Calculated properties

a-InGaZnO4 (cooling rate 3 K/ps), O atom (bonded to 1 In and 2 Ga; 2.76 Å from the defect) at an O vacancy holding one H (charge -1; as H on metal; the missing O was bonded to 3 In; nearest metals In at 1.6 Å, In at 2.1 Å, In at 2.2 Å, Ga at 2.9 Å and Ga at 3.5 Å)
functional: LAK on r2SCAN geometries
remark: such values missed their lab check; a learned potential made the glass; metals trap two of the electrons, and in HSE06 such forms are almost never as stable as charge +1
quadrupole coupling C_Q of ¹⁷O: 4.45 MHz